Calculations on SH → S + H (gas phase) with CCSD(T)//ωB97X-D3(BJ) (remark: not checked against measurements) yield a bond dissociation energy at 0 K of 3.59 eV. Calculations on the gas-phase dissociation Cu(acac)(PH3) → Cu(PH3) + acac (acac: acetylacetonato) with r2SCAN-D4//ωB97X-D3(BJ) (remark: not checked against measurements) yield a bond dissociation energy at 0 K of 4.38 eV. Calculations on Zr(SiH3)Cl3(g) dissociating to ZrCl3(g) and SiH3(g) with CCSD(T)//ωB97X-D3(BJ) (remark: not checked against measurements) yield a bond dissociation energy at 0 K of 2.36 eV. With CCSD(T)//ωB97X-D3(BJ), we obtain for the gas-phase dissociation ZnH(OMe) → ZnH + OCH3 (remark: not checked against measurements) a bond dissociation energy at 0 K of 3.88 eV. With B2GP-PLYP-D3(BJ)//ωB97X-D3(BJ), we obtain for the gas-phase dissociation SnH2(AsH3) → SnH(AsH3) + H (remark: not checked against measurements) a bond dissociation energy at 0 K of 2.59 eV. Calculations on the gas-phase dissociation PH(OMe) → PH + OCH3 with CCSD(T)//ωB97X-D3(BJ) (remark: not checked against measurements) yield a bond dissociation energy at 0 K of 3.32 eV. Calculations on gas-phase CF2ClBr fragmenting into CF2Br and atomic chlorine with PBE0-D3(BJ)//ωB97X-D3(BJ) (remark: not checked against measurements) yield a bond dissociation energy at 0 K of 3.34 eV. With B2GP-PLYP-D3(BJ)//ωB97X-D3(BJ), we obtain for the gas-phase dissociation i-C3F7OCH3 → i-C3F7 + OCH3 (parent molecule: heptafluoroisopropyl methyl ether) (remark: not checked against measurements) a bond dissociation energy at 0 K of 3.84 eV. With ωB97M-V//ωB97X-D3(BJ), we obtain for the gas-phase dissociation GeH3Ph → GeH3 + Ph (remark: not checked against measurements) a bond dissociation energy at 0 K of 3.71 eV. Calculations on gas-phase BCl(NH2) fragmenting into B(NH2) and atomic chlorine with ωB97M-V//ωB97X-D3(BJ) (remark: not checked against measurements) yield a bond dissociation energy at 0 K of 3.62 eV. Calculations on the gas-phase dissociation Mo(EtCp)(CO)2(NO) → Mo(EtCp)(CO)(NO) + CO with B2GP-PLYP-D3(BJ)//ωB97X-D3(BJ) (remark: not checked against measurements) yield a bond dissociation energy at 0 K of 2.29 eV. Calculations on the gas-phase dissociation YEtCl2 → YCl2 + C2H5 with B2GP-PLYP-D3(BJ)//ωB97X-D3(BJ) (remark: not checked against measurements) yield a bond dissociation energy at 0 K of 2.71 eV. With B2GP-PLYP-D3(BJ)//ωB97X-D3(BJ), we obtain for Co(OH)2(g) dissociating to Co(OH)(g) and OH(g) (remark: not checked against measurements) a bond dissociation energy at 0 K of 4.50 eV. With B2GP-PLYP-D3(BJ)//ωB97X-D3(BJ), we obtain for the gas-phase dissociation Ga(OEt)3 → Ga(OEt)2 + OEt (remark: not checked against measurements; a structure keeps a stray imaginary mode) a bond dissociation energy at 0 K of 3.82 eV. Calculations on the gas-phase dissociation MeOCH2CH2OMe → CH3OCH2CH2O + CH3 (parent molecule: 1,2-dimethoxyethane) with ωB97M-V//ωB97X-D3(BJ) (remark: not checked against measurements) yield a bond dissociation energy at 0 K of 3.46 eV. With B2GP-PLYP-D3(BJ)//ωB97X-D3(BJ), we obtain for the gas-phase dissociation Si(O)HMe → SiHMe + O (remark: not checked against measurements) a bond dissociation energy at 0 K of 6.50 eV.